Computed values

LaAu2Zn2 in I4/mmm, uniaxial [001] strain of +1%
functional: r²SCAN
remark: without LO-TO splitting
ω_max(Γ): 161 1/cm